Computed values

1. Sr2MgAg3Ga4 [P-4m2]: r2SCAN Drude plasma frequency 5.38 eV, root-mean-square Fermi velocity 7.00 ×10⁵ m/s, λ × ρ_0 12.3 ×10⁻¹⁶ Ω m², lowest Drude plasma frequency 4.33 eV, max. plasma freq. 5.84 eV, ρλ along the most favorable axis 10.2 ×10⁻¹⁶ Ω m²